PBEsol run on Mg2ZnO3 (P-3m1), Ag substituting for Zn, substitution level 1/4 finished: net spin magnetisation per cell = 0.999 μB, largest single-site spin moment (m_max) = 0.428 μB
PBEsol run on In2Ga2P3As (Amm2), neutral P vacancy (site 2 of 2), 32-atom supercell (remark: doubtful: the moment doesn't fit the electron count, so bands are partly filled on this k-mesh) finished: net spin magnetisation per cell = 0.889 μB, largest single-site spin moment (m_max) = 0.084 μB
r2SCAN+D3(BJ) run on In7GaSe6S2 (P3m1), Pb substituting for In (site 2 of 7), substitution level 1/21 finished: net spin magnetisation per cell = 1 μB, largest single-site spin moment (m_max) = 0.127 μB
LDA run on Mg3MnO4 (Cmmm), Ni substituting for Mn, 1 in 8 finished: net spin magnetisation per cell = 3 μB, largest single-site spin moment (m_max) = 4.707 μB
PBEsol run on chalcopyrite ZnSnSb2, Mn substituting for Sn, 25% Mn-doped (remark: doubtful: the moment doesn't fit the electron count, so bands are partly filled on this k-mesh) finished: net spin magnetisation per cell = 3.468 μB, largest single-site spin moment (m_max) = 3.580 μB
AM05 run on cubic double perovskite Sr2AlTaO6, In substituting for Ta, substitution level 1/4 (remark: doubtful: the moment doesn't fit the electron count, so bands are partly filled on this k-mesh) finished: net spin magnetisation per cell = 1.222 μB, largest single-site spin moment (m_max) = 0.091 μB
optPBE-vdW run on SrS2 (C2/c), Cl substituting for S, substitution level 1/16 (remark: doubtful) finished: net spin magnetisation per cell = 0.333 μB, largest single-site spin moment (m_max) = 0.088 μB
AM05 run on beta-MgMoO4, Au substituting for Mo (site 1 of 2), substitution level 1/4 finished: net spin magnetisation per cell = 3 μB, largest single-site spin moment (m_max) = 0.613 μB
LDA run on rhombohedral Al4C3 (R-3m), Cu substituting for Al (site 2 of 2), 1 in 16 (remark: doubtful) finished: net spin magnetisation per cell = 0.353 μB, largest single-site spin moment (m_max) = 0.059 μB
mBEEF run on Y6ScGaN8 (P2/m), neutral Y vacancy (site 3 of 4), 32-atom supercell (remark: doubtful: the moment doesn't fit the electron count, so bands are partly filled on this k-mesh) finished: net spin magnetisation per cell = 2.076 μB, largest single-site spin moment (m_max) = 0.345 μB
PBEsol run on Zr3TiS8, neutral S vacancy (next to 3 Zr) in a sheet, 36-atom supercell (remark: doubtful: the moment doesn't fit the electron count, so bands are partly filled on this k-mesh) finished: net spin magnetisation per cell = 0.521 μB, largest single-site spin moment (m_max) = 0.050 μB
r2SCAN run on BaCuO6I (P312), S substituting for O, 16.7% S-doped finished: net spin magnetisation per cell = 2 μB, largest single-site spin moment (m_max) = 0.905 μB